Computed values

* monoclinic AgAuNi6In2 (space group Cm): DFT-PBEsol mean separation ⟨d⟩ between silver and its 15 closest neighbors 2.835 Å, mean separation ⟨d⟩ between gold and its 15 closest neighbors 2.836 Å